Simulation summary

With vdW-DF-cx, we obtain for trigonal Sc2Ge2O5 (#164) (remark: doubtful: it includes the strain energy of another functional's geometry) an E_form of -2.39 eV atom⁻¹.
With PBE, we obtain for orthorhombic ZrTi7Si8 (#47) (remark: doubtful: it includes the strain energy of another functional's geometry) an E_form of -0.52 eV atom⁻¹.
Calculations on monoclinic Ti4Pt3RuSi8 (#6) with BLYP (remark: doubtful: it includes the strain energy of another functional's geometry) yield an E_form of -0.32 eV atom⁻¹.
With PET-OMAD-S (machine-learned potential), we obtain for monoclinic Hf2ZrTiSi4 (#6) an E_form of -0.91 eV atom⁻¹.
Calculations on trigonal HgZnO2 (#156) with PBE yield an E_form of -0.74 eV atom⁻¹.
With rev-vdW-DF2, we obtain for trigonal PtSnReS6 (#156) an E_form of -0.39 eV atom⁻¹.
Calculations on monoclinic HfGeSi2O8 (#6) with MACE-MPA-0 (machine-learned potential) yield an E_form of -2.66 eV atom⁻¹.
Calculations on trigonal WMoN2 (#156) with PET-OMAD-S (machine-learned potential) yield an E_form of -0.50 eV atom⁻¹.
Calculations on YSiGeNbO8 (I-4m2) with r2SCAN yield an E_form of -2.85 eV atom⁻¹.
Calculations on cubic AlGa3P4 (#215) with PBE yield an E_form of -0.47 eV atom⁻¹.
Calculations on Pb3Au2O5F2 (I4/mmm) with SevenNet-l3i5 (machine-learned potential) (remark: doubtful: it relaxed to a cell whose proportions differ from the given one's by over 8%) yield an E_form of -0.78 eV atom⁻¹.
Calculations on monoclinic Si9C (#8) with PBE yield an E_form of 0.12 eV atom⁻¹.